Computed values

PBE0-D3(BJ)//ωB97X-D3(BJ) gives the gas-phase ion-pair formation e⁻ + iPr-fmd → (CH3)2CHNCNCH(CH3)2⁺ + H⁻ + e⁻ (parent molecule: the neutral radical of the N,N'-diisopropylformamidinato ligand) (remark: not checked against measurements) a thermochemical threshold at 0 K of 9.04 eV.

B2GP-PLYP-D3(BJ)//ωB97X-D3(BJ) predicts that the gas-phase ion-pair formation e⁻ + SeO2F2 → SeO2F⁺ (rearranged) + F⁻ + e⁻ (remark: not checked against measurements) has a thermochemical threshold at 0 K of 10.81 eV.

PBE0-D3(BJ)//ωB97X-D3(BJ) gives the gas-phase ion-pair formation e⁻ + Ir(MeCp)(C4H6) → Ir(MeCp)⁻ + 1,3-C4H6⁺ + e⁻ (ligand: butadiene) (remark: not checked against measurements) a thermochemical threshold at 0 K of 12.45 eV.

r2SCAN-D4//ωB97X-D3(BJ) gives dissociative electron ionisation of an isolated GaF₂Cl molecule into GaFCl⁺, atomic fluorine and 2 outgoing electrons (remark: not checked against measurements) a thermochemical threshold at 0 K of 13.85 eV.